Calculated properties

| Crystal | Case | Theory | Remark | Stable charge with the Fermi level at the VBM of 4H-SiC [e] | Stable charge with the Fermi level at the CBM of 4H-SiC [e] |
|---|---|---|---|---|---|
| C dangling bond (backed by three Si) with added OH near the interface of SiO2 on the polar faces of 4H-SiC | at a depth of 0.9 Å in 4H-SiC, measured from interface 2 between its C face (000$\bar{1}$) and SiO$_2$ | HISS | one site in one model; shallow levels aren't counted; a lower structure may be missing | 1 | 0.00 |